Simulation summary

Calculations on a bilayer of GaSe-type GaInS2 (S-Ga-In-S from the bottom) on SnS2 with its upper layer shifted 5/12 of the cell's long diagonal from AbC CbbC stacking (sites lettered from the bottom, anions in capitals, strained to a common lattice, AbC AccA is at 1/3) with r2SCAN+rVV10 (remark: not checked against measurements) yield an energy relative to AbC AccA stacking of 9.05 meV per unit cell, an interlayer spacing between the facing atomic planes of 3.171 Å and an electrostatic potential step (vacuum above minus below) of -396.4 mV.